First-principles data

| Compound | Symmetry | Case | Functional | Remark | Result |
|---|---|---|---|---|---|
| Al3BP3As | No. 25 | - | DFT (PBEsol) | doubtful | hole effective mass (harmonic mean over directions) 0.454 m_e |
| Ru2SrGeAs | No. 107 | - | r2SCAN meta-GGA | - | volume per atom 19 Å³ per atom |
| BaAu2GaGe | I-4m2 | - | SevenNet-0 (machine-learned potential) | - | formation enthalpy -0.6 eV per atom |
| GaPtNiLa | No. 160 | - | r2SCAN+rVV10 | - | electronic DOS in a window of about ±0.2 eV centered on the Fermi energy 0.596 states/eV per atom |
| VNbF6 | No. 139 | - | HSE06 hybrid DFT | doubtful | calculated Eg 2.2 eV |
| Ga3Ir3Ti2HfMg3 | No. 44 | - | DFT (PBEsol) | - | vt (polycrystal) 2.378 km/s; Debye temperature (elastic) 320.9 K |
| Ag2Sr2PAs | No. 187 | under 2 GPa | r2SCAN meta-GGA | - | volume per atom 23 Å³ per atom |
| SnAlS2 | No. 140 | - | TM | - | formation enthalpy -0.8 eV per atom |
| TaNbSi3C5 | P3m1 | - | DFT-LDA | doubtful: the average over energy may be far from the value at the Fermi level itself, and can even change the other way | electronic DOS in a window of about ±0.2 eV centered on the Fermi energy 0.354 states/eV per atom |
| CuAuCs4As2 | No. 12 | - | AM05 | - | volume per atom 36 Å³ per atom |
| BiCuSeO | P4/nmm | at 12 GPa | DFT (PBEsol) | - | volume per atom 15 Å³ per atom |
| AuSbO4 | No. 82 | - | r2SCAN meta-GGA | doubtful: two programs disagree under PBEsol | formation enthalpy -0.7 eV per atom |